Computed values

atomic B on the Si-terminated MnP-type RhSi(011) surface, axis order b < a < c, 1.3 nm⁻² of B, ground-state site / rev-vdW-DF2 / vertical offset of B above the highest atoms of the clean substrate: 0.29 Å / d_min(B–Si): 2.00 Å / d_min(B–Rh): 2.28 Å / B Bader charge: -0.63 e